r²SCAN run on Y2Ag3BiS6 in C2/m finished: ε_inf = 8.95, vibrational part of the static dielectric constant = 27.2, index of refraction (n) = 2.99, birefringence δ = 0.256, reflectance R (hν < Eg) = 0.249, electronic polarisability = 45.2 Å³ per formula unit
HSE run on scheelite-type yttrium vanadate finished: ε_inf = 4.28, index of refraction (n) = 2.07, birefringence δ = 0.083, reflectance R (hν < Eg) = 0.121, electronic polarisability = 8.83 Å³ per formula unit [observed: YVO4 (tetragonal, I41/amd): refractive index = 2.1 (single crystal, average index), size of the birefringence = 0.23 (single crystal, at 589 nm)]
r2SCAN+rVV10 and HSE06 run on CH3CoNa3O7P2 in P21/m finished: ε_inf = 2.46, vibrational part of the static dielectric constant = 2.85, index of refraction (n) = 1.57, birefringence δ = 0.023, reflectance R (hν < Eg) = 0.049, electronic polarisability = 15.0 Å³ per formula unit
PBEsol+U run on MnCrV4O12 in P1 finished: ε_inf = 6.85, vibrational part of the static dielectric constant = 6.20, index of refraction (n) = 2.62, birefringence δ = 0.558, reflectance R (hν < Eg) = 0.200, electronic polarisability = 38.4 Å³ per formula unit
HSE run on sinoite (disilicon dinitride oxide) finished: ε_inf = 3.14, index of refraction (n) = 1.77, birefringence δ = 0.103, reflectance R (hν < Eg) = 0.077, electronic polarisability = 5.89 Å³ per formula unit [observed: refractive index = 1.855 (sinoite, at 589 nm, greatest principal value)]
r2SCAN and r2SCAN+rVV10 run on AgBiO2 in P21/m finished: ε_inf = 5.92, vibrational part of the static dielectric constant = 15.5, index of refraction (n) = 2.43, birefringence δ = 0.231, reflectance R (hν < Eg) = 0.174, electronic polarisability = 10.3 Å³ per formula unit
HSE run on Ba3Al3P5 in R-3c finished: ε_inf = 7.00, index of refraction (n) = 2.65, birefringence δ = 0.033, reflectance R (hν < Eg) = 0.204, electronic polarisability = 47.3 Å³ per formula unit
r²SCAN run on Y6SeO12 in R-3 finished: ε_inf = 3.99, vibrational part of the static dielectric constant = 11.2, index of refraction (n) = 2.00, birefringence δ = 0.015, reflectance R (hν < Eg) = 0.111, electronic polarisability = 29.8 Å³ per formula unit